Simulation summary

At the HSE06 hybrid DFT level, a Si DB (3 N back-bonds) with Sb on the Si site, Si3N4 on polar GaN, near-interface (1.0 Å deep in a-Si3N4 on N-face GaN (000-1), interface 2) (remark: one site in one model; one charge is only metastable; this method missed its lab check) shows a transition level above valence band of GaN (0/-1) of 4.22 eV.